Calculated properties

With transition-state theory on optB88-vdW//r2SCAN+rVV10 (no better than guessing on published processes), we obtain for the initial uptake of MoCl5 with no inhibitor on bare Mo(110) versus bare amorphous Al2O3 (precursor pressure at the surface 10 Pa) (remark: r2SCAN+rVV10 missed its lab check on sticking probabilities; first steps on ideal surfaces, not a film's selectivity; one patch of a glass that a learned potential made; this approach missed its lab check on selectivity; uptake on Mo(110) may be too high; uptake on bare Al2O3 may be too high) a log10 of the uptake rate on Mo(110) over that on bare Al2O3 (250 °C) of 0.0, a log10 of the uptake rate on Mo(110) over that on bare Al2O3 (400 °C) of 0.0 and a log10 of the uptake rate on Mo(110) over that on bare Al2O3 (550 °C) of 0.3.